{"formula": "monoclinic silver sulfide Ag7S5", "sg": "No. 12", "xc": "r2SCAN", "ρλ product along the least favorable axis [×10⁻¹⁶ Ω m²]": 157}